First-principles data

According to PBEsol, L12 Fe<sub>3</sub>Ga (-2.25% uniaxial strain along [111]) has a net magnetic moment of 1.7 μB/atom. At the EV93 level, triclinic Zn<sub>3</sub>SnHg<sub>2</sub>S<sub>6</sub> in #1 (-3.6% uniaxial strain along [100]) shows a theoretical band gap of 0.8 eV. At the r2SCAN+rVV10 level, tetragonal Cr<sub>2</sub>Cu<sub>5</sub>Ni in #139 (on the lattice of Cr2Co5Ni) shows a theoretical band gap of 0.0 eV. According to EAM (force field), tetragonal Ti<sub>4</sub>FeAu<sub>3</sub> in #123 has a volume of 17 Å³/atom. At the PBEsol level, tetragonal W<sub>3</sub>MoCu<sub>2</sub>Co<sub>10</sub> in #123 (at 2.5 GPa) shows a volume of 11 Å³/atom. According to SevenNet-0 (machine-learned potential), orthorhombic K<sub>2</sub>CuAgHf<sub>2</sub>O<sub>6</sub> in #38 has a bulk modulus of 51 GPa. According to PET-OMat-S (machine-learned potential), Ga4P3N in Pm-3m (on the lattice of Ga4As3N) has a shear modulus (Hill average) of 32.15 GPa, a Young's modulus (Hill average) of 79.18 GPa, an elastic constant C11 of 89.70 GPa, an elastic constant C12 of 28.87 GPa, an elastic constant C44 of 33.36 GPa and a Poisson's ratio (Hill average) of 0.232. According to PBEsol, trigonal NaInMoF<sub>6</sub> in #149 (on the lattice of NaInTiF6) has a mean distance to the nearest neighbour of 2.072 Å and a mean distance from the Mo site to its 6 nearest neighbours of 1.960 Å. According to PBEsol+SOC, tetragonal Pd<sub>2</sub>Ni in #139 (spins ferromagnetic) has a net magnetic moment of 0.5 μB/atom. At the CAM-B3LYP level, CsAs4N3O6 in P6/mmm shows a theoretical smallest direct gap of 7.514 eV. At the r2SCAN level, monoclinic Na<sub>6</sub>AsPS<sub>8</sub> in #6 (-1% uniaxial strain along [001]) shows an energy relative to the unstrained cell of -0.035 meV/atom and a uniaxial stress, positive in tension of -0.087 GPa. At the PBE+U level, orthorhombic Gd<sub>2</sub>AuAs<sub>3</sub> in #62 shows a largest spin moment on one atom of 6.910 μB. At the r2SCAN level, Mg4ZrTiFe2Rh8 in I4/mmm (remark: doubtful: the average over energy may be far from the value at the Fermi level itself, and can even change the other way) shows a density of states within about 0.4 eV of the Fermi level of 0.262 states/eV per atom and a spin polarisation near the Fermi level of 7.68 %. According to EV93, orthorhombic UIrSi in #62 (+1.5% biaxial strain in the (001) plane) has a net magnetic moment of 0.5 μB/atom. At the PBEsol level, MgHgS2 in P3m1 (remark: without LO-TO splitting) shows a highest zone-center phonon frequency of 328 cm-1. According to TM, monoclinic Mn<sub>2</sub>Fe<sub>5</sub>Pd<sub>3</sub> in #10 (remark: doubtful) has a volume of 12 Å³/atom. At the HSE06 level, trigonal Ca<sub>3</sub>Ga<sub>3</sub>Si<sub>2</sub>SbO<sub>14</sub> in #150 shows a lattice constant a of 8.130 Å, a lattice constant c of 4.998 Å, a density of 4.245 g/cm³ and a mean distance to the nearest neighbour of 1.820 Å. According to SCAN+rVV10, hexagonal MnAl<sub>5</sub> in #189 has a volume of 14 Å³/atom. According to r2SCAN, CsCl-type CaO (at 4 GPa) has a theoretical smallest direct gap of 3.570 eV. Experimentally, CaO (phase not stated) at ambient pressure has a smallest direct gap of 6.93 eV (85 K, from exciton states). At the r2SCAN level, SbSO in I4/mmm (at 6 GPa) shows a density of states within about 0.2 eV of the Fermi level of 0.077 states/eV per atom. According to PBEsol, orthorhombic Sc<sub>7</sub>Ge<sub>2</sub>Te<sub>2</sub> in #44 has a volume of 22 Å³/atom. According to HISS, monoclinic Mg<sub>4</sub>Se<sub>2</sub>I<sub>3</sub>Br in #8 (remark: doubtful) has a mean electron effective mass of 0.38 m_e. According to r2SCAN+SOC, monoclinic Ta<sub>5</sub>W<sub>3</sub>N<sub>6</sub> in #12 has a volume of 11 Å³/atom. At the r2SCAN level, Nb3Co2PtSi3 in P3m1 shows a formation energy of -0.4 eV/atom. According to r2SCAN, orthorhombic Ti<sub>3</sub>Sn in #59 (+1% uniaxial strain along [001]) has a lattice constant a of 4.745 Å, a lattice constant b of 5.696 Å, a lattice constant c of 5.318 Å, a density of 6.061 g/cm³, a mean distance to the nearest neighbour of 2.835 Å and a shortest distance from Sn to its first shell of neighbours of 2.849 Å. As measured, unstrained Ti3Sn (P63/mmc) has a density of 6 g/cm³. According to r2SCANh, triclinic C<sub>14</sub>H<sub>8</sub>Hg<sub>2</sub>I<sub>4</sub>S<sub>6</sub> in #2 (+1.5% biaxial strain in the (001) plane) has a theoretical band gap of 2.7 eV. At the LDA level, tetragonal FePt<sub>5</sub>Zn<sub>4</sub> in #123 shows a density of states within about 0.2 eV of the Fermi level of 0.381 states/eV per atom, a spin polarisation near the Fermi level of -29.57 % and a largest spin moment on one atom of 2.892 μB. At the rev-vdW-DF2 level, cubic AlSe<sub>2</sub> in #205 shows a density of states within about 0.4 eV of the Fermi level of 0.632 states/eV per atom and an energy relative to the P1 structure of 92.75 meV/atom. According to HISS, YTe in P-6m2 has a density of states within about 0.2 eV of the Fermi level of 1.139 states/eV per atom and a mean Fermi velocity of 3.296 10⁵ m/s. According to r2SCAN, tetragonal InGa<sub>2</sub>AlP<sub>4</sub> in #111 has an elastic Debye temperature of 422.6 K. According to r2SCAN, AgZn2GaTe4 in I-42m has a mean electron effective mass of 0.10 m_e. At the PBEsol level, MgMn2C in R3m shows an elastic constant C12 of 6.12 GPa, an elastic constant C13 of 64.67 GPa, an elastic constant C33 of 228.4 GPa, an elastic constant C44 of 64.51 GPa, a largest spin moment on one atom of 1.869 μB and a Poisson's ratio (Hill average) of 0.191.